DFT results

wurtzite AlN (space group P63mc), N on Al's site, net spin 1 μB at charge -3 and 0 μB at charge -4, in a metastable form at charge -3 | HISS (remark: an unsure charge correction; one vibration describes it poorly; such barriers missed their lab check, and real ones can be far lower) | classical capture barrier from the configuration-coordinate curves (electron capture at charge -3): 0.06 eV | Marcus capture barrier (electron capture at charge -3): 0.04 eV
neutral Ne atom interacting with a neutral Na atom in vacuum, most stable electronic state found, E = 0 for the dissociated atoms | scalar-relativistic LDA (remark: not checked against measurements) | interaction energy (0.35 Å apart): 782.6 eV | interaction energy (0.4 Å apart): 550.1 eV | interaction energy (0.45 Å apart): 396.3 eV | interaction energy (0.5 Å apart): 292.6 eV | interaction energy (0.6 Å apart): 172.6 eV | interaction energy (0.7 Å apart): 113.8 eV
low-density amorphous InGaZnO4 (5.53 g/cm³), O atom (neighbours In at 2.06 Å (which has 6 O), In at 2.14 Å (5 O), In at 2.16 Å (6 O), In at 2.42 Å (6 O)), quenched sample no. 4, free of defects | LAK ΔSCF on r2SCAN geometries (remark: not checked against measurements; a learned potential made the glass) | core-level O 1s binding-energy shift (relative to its element's mean in the defect-free film): -0.33 eV
bilayer of α-In2Se3-type Ga2S3 (fourfold side down) sliding from AbBcA BcCaB to AbBcA CaAbC stacking, registry given bottom first, anions in caps | optB86b-vdW (remark: not checked against measurements; sensitive to the choice of valence shells; a change to the β form may be easier than sliding) | sliding barrier (out of AbBcA BcCaB stacking): 17.72 meV per unit cell | sliding barrier per area (out of AbBcA BcCaB stacking): 1.570 meV/Å² | sliding barrier (out of AbBcA CaAbC stacking): 12.53 meV per unit cell